Calculated properties

hybrid DFT (HSE06) run on Cu3ScAl2O6 (space group C2/m, #12) finished: calculated band gap = 3.56 eV
DFT (r2SCAN) run on MoSi2-type Au2Al (space group I4/mmm), +2% biaxial strain in the (110) plane finished: lattice constant a = 3.336 Å, lattice constant c = 8.967 Å, density = 14.02 g/cm³, mean distance to the nearest neighbour = 2.690 Å, shortest distance from Al to its first shell of neighbours = 2.690 Å, longest distance from Al to its first shell of neighbours = 3.336 Å
DFT (PBEsol) run on NiCu2Zn (space group P4/mmm, #123) finished: formation energy = -0.13 eV/atom
hybrid DFT (HSE06) run on Rb2LuGaBrCl5 (space group P1) finished: transverse speed of sound in a polycrystal = 1.243 km/s, elastic Debye temperature = 129.6 K